compound; symmetry; system; functional; remark; result
F-terminated Si(100)-(2×1) (one F per dimer atom); -; reacted SF6 (split into F4S (with no bond to the surface) and 2 × F (on Si)), areal coverage of 0.85 per square nanometer; r2SCAN on r2SCAN+rVV10 geometries; other products may be lower; shift of the vacuum level by the adsorbate (relative to the adsorbate-free surface) -0.24 eV
IGZO; P2/m; Re_Ga defect, Ga and Zn ordered in rows, charge +2, spin 1, about Cs symmetry, nucleus: Zn with 4 O at 1.93 to 2.07 Å, 3.29 Å from the atom with the most spin, mean of 2 alike; r2SCAN on HSE06 geometries; the isotropic part lacks core polarization; "isotropic ⁶⁷Zn hyperfine coupling a 6.90 MHz; axial ⁶⁷Zn hyperfine coupling b (A∥ = a + 2b) 0.25 MHz"